{"compound": "[Fe(H2O)6]^3+ + C5H7NO4^2- = [Fe(C5H8NO4)(OH)(H2O)3]^+ + 2 H2O (aqueous)", "system": "ligand, in any protonation state: L-glutamate", "method": "LC-ωPBE-D3(BJ)/SMD//B3LYP-D4 with no outer waters", "remark": "the same calculation in ωB97M-V/SMD missed its lab check; the method's mean absolute error on like measurements is 10.4 log units", "log₁₀ K_bind (25 °C)": 36.0}
{"compound": "solid Mn(C5H4I)(CO)3 (C5H4I has SMILES Ic1cc[cH-]c1)", "system": "molecular crystal, space group P212121, 4 formula units per primitive cell", "method": "PBE0-D4//rev-vdW-DF2", "remark": "the same calculation in rev-vdW-DF2 missed its lab check on differences between like compounds", "ΔE_sub (static, no vibrations) [kJ/mol]": 89.4, "molar sublimation enthalpy Δ_subH_m(298 K) [kJ/mol]": 84.3, "van der Waals (D4) contribution to the static-lattice sublimation energy [kJ/mol]": 90.4}
{"compound": "(2×1) Si(001) with H termination everywhere else", "system": "band of the umbrella of SiH3 bonded to Si (one mode per cell) at the reacting site after the step SiH3CH3(g) → SiH3* + CH3* (at the two atoms of one dimer (bare Si and bare Si)), slab model with a cell area of 2.4 nm²", "method": "DFT (PBEsol)", "remark": "the product may have lower forms", "ω_harm [cm-1]": 805}
{"compound": "Ge-site-doped SiGe (F-43m) with 3.7×10²⁰ Be atoms per cm³ (1.56% of that sublattice)", "system": "ordered alloy, neutral dopants in a periodic supercell, undoped r2SCAN lattice parameters, without SOC", "method": "TASK on r2SCAN geometries", "remark": "not checked against measurements", "calculated undoped host band gap [eV]": 1.105}